According to r²SCAN, a Zn atom (neighbours O at 1.91, 1.93, 2.07 and 2.08 Å; nearest metal Ga at 2.81 Å; 3.98 Å from the defect) at interstitial H (charge 0; as H on metal; nearest metals Zn at 1.7 Å, In at 2.4 Å, Zn at 2.7 Å, Zn at 3.0 Å and Zn at 3.8 Å) in low-density amorphous structure of InGaZnO4 at 5.53 grams per cubic centimetre (remark: a learned potential made the glass; the structure isn't a minimum in HSE06; the isotropic part lacks core polarization; this form is never the stable one in HSE06) has a ⁶⁷Zn isotropic hyperfine parameter A_iso of 9.4 MHz, a ⁶⁷Zn HFC tensor principal value of least magnitude of 7.4 MHz, a principal ⁶⁷Zn HFCC (middle in magnitude) of 9.0 MHz and a largest-magnitude principal value of the ⁶⁷Zn hyperfine tensor of 11.9 MHz.
According to HSE06, Mo-substitutional Au in freestanding ML 2H-MoS2 (remark: the spin is unsure; may be a broken-symmetry spin state; such sites, shapes and spins missed their lab check) has a M_tot (spin only, q = +1) of 0.0 Bohr magnetons and a M_tot (spin only, q = -1) of 0.0 Bohr magnetons.
According to optB86b-vdW on r2SCAN geometries, substitutional aluminum on the tantalum site (Al(Ta)) in N2TaTi (space group I41/amd) (atomically ordered alloy) (remark: not checked against measurements) has an E_sol(Al), μ_Al = E_bulk(Al), μ_Ta = E_bulk(Ta) of 0.01 eV.
At the HSE06 ΔSCF on r2SCAN+rVV10 geometries level, a Si atom (bonded to 3 O and C) of gaseous trimethoxy(phenyl)silane (SiPh(OMe)3) (in the isolated-molecule limit) shows a Si 2p3/2 core ionization energy (vacuum-level reference, calibrated using one measured peak) of 107.17 eV and a Si 2p3/2 core-level shift with respect to Si bound to 4 H atoms in gaseous SiH4 of 0.07 eV.
At the r2SCAN + Landauer transport level, the fcc Cu(111) / about 10 Å of melt-quenched W2B / fcc Cu(111) junction (mean of 3 small samples, listed from the bottom up, close-packed rows parallel, the two leads aligned) (remark: this method missed its lab check on sharp joins of pure metals; a learned potential made the glass; the film has reacted with the leads) shows a RA of 2.29 fΩ m².
According to r²SCAN, an O atom (bonded to 2 In and 1 Zn; 3.64 Å from the defect) at interstitial H (charge -1; as H on metal; nearest metals In at 1.8 Å, Zn at 1.9 Å, Ga at 2.7 Å, In at 2.9 Å and In at 3.3 Å) in amorphous mixed oxide of indium, gallium and zinc in the atomic proportions 3:1:1 (remark: not checked against measurements; a learned potential made the glass; usually not the lowest form at this charge; without the cell's charged background, about 0.2 eV higher per unit of positive charge; with the core hole its sign may differ) has an O 1s binding energy shift in the initial-state approximation, relative to the O mean in the pristine film of -0.31 eV and an initial-state ΔBE(O 1s) vs. the same atom without the defect of 0.06 eV.
According to RPBE//rev-vdW-DF2, the SiI2(CH3)2/Cu(111) adsorption system (remark: the same calculation in rev-vdW-DF2 missed its lab check) has a binding energy to the surface (negative if bound) of 0.43 eV and a formation energy referenced to gas-phase CH4, SiH4, HI and H2 of -0.32 eV.
At the r²SCAN level, a Zn atom (bonded to 4 O; 2.78 Å from the defect) at an O vacancy holding two H (charge +2; as one H on metal and a hydroxyl; the missing O was bonded to 3 In and 1 Zn; nearest metals Zn at 2.1 Å, In at 2.1 Å, In at 2.2 Å, In at 2.7 Å and Zn at 2.8 Å) in amorphous In-Zn oxide (In:Zn = 1:3) (remark: not checked against measurements; a learned potential made the glass; without the cell's charged background, about 0.2 eV higher per unit of positive charge; with the core hole its sign may differ) shows a Zn 1s binding energy shift in the initial-state approximation, relative to the Zn mean in the pristine film of 0.28 eV and an initial-state ΔBE(Zn 1s) vs. the same atom without the defect of 0.32 eV.
At the HSE06-D3(BJ)//r2SCAN+rVV10 level, thiophene adsorbed on amorphous Al2O3 with 7.2 OH per 100 Å² of surface (supercell area of 1.11 nm²) (remark: not checked against measurements; includes a surface proton's move; one patch of a glass that a learned potential made; the slab has a lower form) shows a ΔE_ads for the molecularly adsorbed state (negative = stable) of -0.89 eV.
According to r²SCAN, Si on Al's site next to a vacancy of N in wurtzite AlN (space group P63mc) (in its lowest form at each charge) (remark: not checked against measurements) has an acceptor ionization energy (-/0) of 4.11 eV, a pressure coefficient of ε(0/-1) − EV of 7 meV/GPa and a d[EC − ε(0/-1)]/dP of 35 meV/GPa.
At the LAK on r2SCAN geometries level, an O atom (neighbours Zn at 1.93 Å (which has 3 O), Zn at 1.96 Å (4 O), Zn at 1.98 Å (4 O), In at 2.35 Å (6 O); 2.64 Å from the defect) at interstitial H (charge 0; as H on metal; nearest metals Zn at 1.8 Å, Zn at 1.8 Å, In at 3.0 Å, In at 3.1 Å and Zn at 3.2 Å) in amorphous indium zinc oxide with an atomic In:Zn ratio of 1:2 (remark: a learned potential made the glass; the structure isn't a minimum in HSE06; this form is never the stable one in HSE06) shows a spin-up minus spin-down s-electron count in the atomic PAW sphere of 0.003 electrons and an atomic p spin population (PAW sphere) of 0.081 electrons.
At the r2SCAN+rVV10//rev-vdW-DF2 level, the surface reaction Al(CH3)_ad → Al_ad + CH3_ad on Ru(0001) (remark: this method puts whole depositions too far uphill) shows an energy change of the surface reaction, each species adsorbed on its own of 0.16 eV.
At the transition-state theory on rev-vdW-DF2//r2SCAN+rVV10 level, the reaction O-H* + Mo(cht)(CO)3 → O-Mo(CO)3(cht·H)* (Mo(cht)(CO)3 = tricarbonyl(cycloheptatriene)molybdenum) at a full inhibitor layer of acetic acid (bound by AcOH + OH* → C2H3O2* + H2O; 3.4 per nm²), less one molecule per cell, on amorphous SiO2 with 4.1 OH per nm² (1.45 nm² cell, gas at 10 Pa) (remark: not checked against measurements; one patch of a glass that a learned potential made; the slab has a lower form; with estimated vibrations) shows an Arrhenius activation energy of the surface reaction starting from the adsorbed state at 250 °C of 1.06 eV, a log k (base 10, k in s⁻¹) for the surface reaction from the adsorbed state at 250 °C of 1.3, a log10 of the reverse rate constant in s⁻¹ at 250 °C of 5.5 and a log10(r_fwd / s⁻¹) per site at 250 °C, reverse reaction neglected of -6.9.
According to PBE0-D3(BJ)/SMD//B3LYP-D4, aqueous hydrolysis of Si(OH)3-OH at the Si–O linkage (associative reaction in pure water with 3 more waters included explicitly) (remark: this method missed its lab check) has a relative Gibbs energy of the pre-reactive complex (25 °C, separated reactants as zero) of 5.6 kJ mol⁻¹, a ΔG of the first intermediate (adduct) vs. separated reactants at 25 °C of 60.0 kJ mol⁻¹, a ΔG(separated reactants → adduct Int2) at 25 °C of 88.0 kJ mol⁻¹, a Gibbs energy ΔG at 25 °C of the third intermediate (an adduct) referenced to infinitely separated reactants of 61.1 kJ mol⁻¹, a G(TS4) − G(separated reactants) for Si-O cleavage at 25 °C of 61.4 kJ mol⁻¹ and a G_rel of the product complex (25 °C, reference: infinitely separated reactants) of 5.9 kJ mol⁻¹.
According to ωB97M-V//ωB97X-D3(BJ), the gas-phase dissociative ionization e⁻ + GaMe2(NMe2) → GaMe2 + NMe2⁺ + 2 e⁻ (remark: not checked against measurements; a ground state's spin is unsure; the ion is taken intact, though it has a lower isomer) has a thermochemical reaction threshold ΔE(0 K) of 12.22 eV.
At the r2SCAN on r2SCAN+rVV10 geometries level, a C atom (bonded to 3 H and C; one of 5 alike) of gaseous pentaethoxoniobium (Nb(OEt)5) (in the isolated-molecule limit) shows a C Bader charge (ground state) of 0.02 e, a q_Bader(C) with the core hole (hole charge included) of -1.10 e and a range (max − min) of C 1s shifts over like atoms in the initial-state approximation of 0.14 eV.
At the r²SCAN level, cobalt at the (0001)/(0001) ruthenium–titanium coincidence interface (areal solute density 1/1.01 nm⁻², commensurate 16:13 surface cells, θ = 13.9°, ε(Ti) = 2.2%, 2.2%) (remark: not checked against measurements; an idealized interface, with no sites tried inside the Ti) shows a min E_seg vs. substitutional solute in bulk Ru (E_seg < 0: segregation favored) of -0.53 eV.
At the RPBE//r2SCAN+rVV10 level, the reaction RuCp2 → Ru(C5H5)* + C5H5* (RuCp2 = bis(cyclopentadienyl)ruthenium) on bare Mo(110) (1.12 nm² cell) (remark: not checked against measurements) shows a ΔE, separated reactants → adsorbed products of -2.04 eV.
At the PBEsol + Landauer transport level, the asymmetric 43.1° grain boundary (3 -15 5)/(13 -9 3) (Σ37) in L12 Al3Sc (remark: the same calculation in r2SCAN missed its lab check on pure metals' clean boundaries) shows a RA of 1.90 fΩ m², an electron reflection coefficient R (mean), (3 -15 5) side incidence of 52.4 %, an electron reflection coefficient R (mean), (13 -9 3) side incidence of 51.7 % and a conductance per area from the Landauer formula of 0.2746 ×10¹⁵ S/m².
According to rev-vdW-DF2, the reaction SiFCH3* → SiCH3* + F* on W(110) has a dTS(Si-F), breaking bond of 2.10 angstrom, an abs(ν_imag) at the TS, rigid slab of 161 cm⁻¹, a Q_ads^TS (Bader, net) of -0.53 e and a ZPE(TS) − ZPE(reactant state) of -0.01 eV.
At the PBEsol (partly with r2SCAN force constants) + T-matrix and Boltzmann transport level, I on P's site in zinc-blende InP (space group F-43m) (charge +2, no free-carrier scattering) (remark: the same calculation in r2SCAN missed its lab check on dopants that give free carriers; the defect's scattering is probably a little low) shows a 300 K lattice thermal conductivity at a defect density of 1E17 cm-3 of 50.5 W m-1 K-1, a phonon thermal conductivity at 300 K and a defect density of 1 × 10¹⁸ cm⁻³ of 46.0 W m-1 K-1, a κL at 300 K with 1 × 10¹⁹ defects/cm³ of 31.9 W m-1 K-1, a κph (T = 300 K, N_def = 1 × 10²⁰ cm⁻³) of 16.4 W m-1 K-1 and a κL at 300 K with 1 × 10²¹ defects/cm³ of 7.08 W m-1 K-1.
At the scalar-relativistic r2SCAN level, a two-atom system of uncharged Br and Sr in free space (lowest-lying electronic state obtained) shows an E_HOMO at R = 2.2 Å of -3.23 eV and an E_HOMO at R = 2.4 Å of -3.41 eV.
According to harmonic transition-state theory on RPBE//rev-vdW-DF2, the reaction AlH3Cl* + RuCl3* → RuHCl3* + AlH2Cl* on the Al-terminated RuAl(100) surface (remark: a bond is so stretched that an adsorbate may be little more than its pieces; the barrier may be far too high, as the path may not begin at the reactant's lowest pose; no saddle was found on the path) has a 200 °C forward rate constant per site at unit coverages, log10(k/s⁻¹) of 3.9, a 300 °C forward rate constant per site at unit coverages, log10(k/s⁻¹) of 5.8 and a 400 °C forward rate constant per site at unit coverages, log10(k/s⁻¹) of 7.1.
At the r2SCAN+rVV10 level, pseudomorphic Rh/Re(0001) (2-layer film) shows a work function, φ of 5.28 eV, a d_min between first-ML atoms and substrate Re of 2.64 angstrom, a Bader charge per atom in the first layer of -0.13 e, a layer-resolved Hirshfeld spin moment per atom of the top layer, absolute value of 0.91 Bohr magnetons and a d-band center (εd) of the topmost layer relative to EF of -1.71 eV.
At the r²SCAN level, an H atom (of a hydroxyl; nearest O at 0.980 and 2.34 Å; its O has Zn at 2.00 Å (which has 4 O), In at 2.14 Å (5 O), In at 2.15 Å (5 O); H at 1.58 Å) at an O vacancy holding two H (charge +2; as one H on metal and a hydroxyl; the missing O was bonded to 1 In and 3 Zn; nearest metals Zn at 1.7 Å, Zn at 2.2 Å, Zn at 2.2 Å, In at 2.5 Å and Zn at 3.0 Å) in amorphous In-Ga-Zn oxide (In:Ga:Zn = 2:1:3) (remark: such values missed their lab check, which had only other elements; a learned potential made the glass) shows a ²H QCC (C_Q) of 0.249 MHz and a quadrupolar asymmetry of 0.05.
At the rev-vdW-DF2 level, the reaction cyclo[CH(SiI)CHCHCHCH]* → (Cp)* + SiI* on Si-terminated CoSi2(111) (remark: not checked against measurements) shows an energy change of the surface reaction, each species adsorbed on its own of -0.01 eV.
According to r2SCAN+rVV10, dicarbonyl(methylcyclopentadienyl)(nitrosyl)molybdenum adsorbed on a full inhibitor layer of acetylacetone (enol) (bound by Hacac + NH2* → C5H7O2* + NH3; 3.4 per nm²) on amorphous Si3N4 with 4.3 NH2 and 4.3 NH per nm² (1.16 nm² cell) (remark: one patch of a glass that a learned potential made; the slab has a lower form) has a closest H···O contact, H of the molecule to O of an inhibitor of 2.36 angstrom, a precursor Mo height above the top non-hydrogen atom of the undisturbed layer of 2.2 angstrom and a total Bader charge of the adsorbed molecule of -0.01 e.
At the DD-r2SCAN level, an oxygen vacancy (V(O)) in cubic O3Y2 (spin magnetic moments of 0 and 1 μB in charge states +2 and +1, respectively) shows a (+/2+) level relative to the valence band maximum of 3.65 eV and a (+/2+) level's depth below the conduction band minimum of 3.17 eV.
At the HSE06-D3(BJ)//r2SCAN+rVV10 level, the reaction AlI3* → Al vacancy + AlI3(g) at a top Al atom (originally bonded to 5 F) on amorphous AlF3 (1.39 nm² cell) (remark: not checked against measurements; a state may be metastable; one site of one small amorphous model) shows an etch product desorption energy of 2.61 eV.
At the HSE06 (partly with r2SCAN force constants) + T-matrix and Boltzmann transport level, substitutional molybdenum on the indium site (Mo(In)) in bixbyite In2O3 (In(C2) site, q = +3, without phonon-carrier scattering, n_def = 1e20 cm⁻³) (remark: the same calculation in r2SCAN missed its lab check on dopants that give free carriers; the defect's scattering is probably a little low) shows an average inverse relaxation time for phonon-defect scattering at 0.5 THz (force-constant change ΔK only) of 0.092 ns⁻¹, an average inverse relaxation time for phonon-defect scattering at 1 THz (force-constant change ΔK only) of 1.4 ns⁻¹, an average inverse relaxation time for phonon-defect scattering at 1.5 THz (force-constant change ΔK only) of 6.8 ns⁻¹, an average inverse relaxation time for phonon-defect scattering at 2 THz (force-constant change ΔK only) of 25 ns⁻¹, an average inverse relaxation time for phonon-defect scattering at 3 THz (force-constant change ΔK only) of 130 ns⁻¹ and an average inverse relaxation time for phonon-defect scattering at 4 THz (force-constant change ΔK only) of 130 ns⁻¹.
According to r2SCAN on r2SCAN+rVV10 geometries, an N atom (bonded to 2 C and Si; accepting an H bond from O) of intact adsorbed SiMe2(NMe2)2 on hydroxylated m-HfO2(-111) with terminal and bridging OH coverages of 2.3 and 2.3 nm⁻² (θ = 0.76 nm⁻²) has a N Bader charge (ground state) of -1.54 e, a q_Bader(N) with the core hole (hole charge included) of -1.33 e and a ΔN_Bader of the adsorbate (core-hole state minus ground state, overestimates charge transfer) of 0.11.
At the RPBE level, the bcc-Mo(110)/C49-HfSi2(001) heterointerface (stack order bottom → top, 12:3 coincidence-lattice match, strained by at most 2.9%, twist angle 17° between consecutive crystals' close-packed rows) (remark: the same calculation in r2SCAN missed its lab check; an idealized interface) shows a W_adh, HfSi2 on Mo of 3.11 J/m2.